{"compound": "bare (0001)-oriented cobalt surface", "system": "ordered monolayer of the carboxylic acid C7H5F9O2 (R-COOH → RCOO* + ½ H2, R = 1H,1H,2H,2H-perfluorohexyl), 3.17 molecules per nm², 1 per cell", "method": "rev-vdW-DF2", "remark": "this kind of calculation missed its lab check", "ML thickness (top atom of uncoated substrate to top atom of film, leaving out H) [Å]": 9.3}
{"compound": "bare (111)-oriented nickel surface", "system": "ordered monolayer of the carboxylic acid C13H26O2 (R-COOH → RCOO* + ½ H2, R = dodecyl), 4.81 molecules per nm², 1 per cell", "method": "rev-vdW-DF2", "remark": "this kind of calculation missed its lab check", "ML thickness (top atom of uncoated substrate to top atom of film, leaving out H) [Å]": 15.5}
{"compound": "bare wurtzite ZnO(10-10)", "system": "ordered monolayer of the phosphonic acid C6H2F5O3P (R-PO(OH)2 → RPO3H* + H*, R = pentafluorophenyl, H* on a surface anion), 2.98 molecules per nm², 1 per cell", "method": "rev-vdW-DF2", "remark": "this kind of calculation missed its lab check", "ML thickness (top atom of uncoated substrate to top atom of film, leaving out H) [Å]": 8.0}
{"compound": "clean AlN(10-10) surface", "system": "ordered monolayer of the thiol C6H6S (R-SH → RS* + H*, R = phenyl, H* on a surface anion), 4.32 molecules per nm², 2 per cell", "method": "rev-vdW-DF2", "remark": "this kind of calculation missed its lab check", "ML thickness (top atom of uncoated substrate to top atom of film, leaving out H) [Å]": 5.7}